First-principles data

[MACE-MPA-0 (machine-learned potential)] Fe5Co6Ga in Immm (remark: without LO-TO splitting): maximum zone-center phonon frequency (no LO-TO splitting) = 261 cm^-1
[PET-OMat-S (machine-learned potential)] VRu3 in P63/mmc, [0001]–[11-20] shear strain: +1.8%: energy relative to the unstrained structure = 1.149 meV atom⁻¹, shear component of the stress tensor = 1.422 GPa